low-density non-crystalline InGaZnO$_{4}$ (mass density 5.53 g/cm³), O atom (bonded to 2 In, 1 Ga and 1 Zn; 3.68 Å from the defect) at interstitial H (charge -1; as a hydroxyl; nearest metals In at 2.6 Å, Ga at 2.6 Å, Ga at 3.1 Å, In at 3.3 Å and Ga at 3.4 Å) | HSE06 on r2SCAN geometries (remark: such values missed their lab check; a learned potential made the glass; metals trap two of the electrons, and in HSE06 such forms are almost never as stable as charge +1) | ¹⁷O NMR quadrupolar coupling parameter C_Q: -2.28 MHz
amorphous Ga$_{2}$O$_{3}$, O atom (bonded to 3 Ga at 1.90 to 1.93 Å) (the higher in coupling of 2 such), quenched, defect-free, sample ID 2 | HSE06 on r2SCAN geometries (remark: such values missed their lab check; a learned potential made the glass) | ¹⁷O NMR quadrupolar coupling parameter C_Q: 6.55 MHz
amorphous indium-gallium oxide (1:1 In:Ga), O atom (bonded to 2 In and 2 Ga; 3.37 Å from the defect) at an O vacancy (charge 0; the missing O was bonded to 1 In and 2 Ga; nearest metals Ga at 1.6 Å, In at 1.6 Å, Ga at 2.7 Å, Ga at 3.0 Å and In at 3.2 Å) | LAK on r2SCAN geometries (remark: such values missed their lab check; a learned potential made the glass) | ¹⁷O NMR quadrupolar coupling parameter C_Q: 2.31 MHz